First-principles data

We ran DFT-PBEsol on CuV2O6 [Amm2] (remark: doubtful) and found that its hole effective mass (harmonic mean over directions) is 3.196 m₀.
When Ga4Se3S [P6_3mc] (under 4.5 GPa pressure) is calculated with r²SCAN+D3(BJ), the cell volume per atom is 21 Å3/atom.
When PbHgS2 [P4/mmm] is calculated with DFT (LDA), the formation energy per atom is -0.4 eV atom⁻¹.
We ran TM on Cd3PbTe4 [Pm-3m] (cell parameters taken from Hg3PbTe4) and found that its calculated band gap Eg is 0.0 eV.
When Ca4Mg4Si3Ge [I4mm] ((001) biaxial strain, ε∥ = +1.5%, ε⊥ = 0) is calculated with DFT-r2SCAN, the strain energy is 3.730 meV/atom and the half-trace of the in-plane stress tensor (compression negative) is 1.728 GPa.
We ran DFT-PBEsol on La2ScLuO6 [Pm] (remark: doubtful) and found that its hole effective mass (harmonic mean over directions) is 2.535 m₀.
When Mn3Pb [P6_3/mmc] (under 2 GPa pressure) is calculated with MS2, the magnetic moment is 2.9 μB per atom.
When Ti4CrMoCo2 [P4/mmm] is calculated with DFT-PBEsol, the speed of sound (shear waves, polycrystal) is 3.027 km s⁻¹ and the θD from elastic constants is 425.1 K.
When TiWCo3 [Cc] is calculated with PET-OMat-S (machine-learned potential) (remark: without LO-TO splitting), the highest phonon wavenumber at q = 0 (without LO–TO splitting) is 314 cm-1.
We ran DFT-PBEsol on Ni3Sn2Bi [Cmcm] and found that its calculated band gap Eg is 0.0 eV.
When Sc3GeN [Pm-3m] is calculated with DFT-r2SCAN, the near-Fermi-level density of states (DOS, window half-width ≈ 0.2 eV) is 0.561 states/eV per atom.
When AuPd4 [I4/mmm] is calculated with HSE12s, the calculated band gap Eg is 0.0 eV.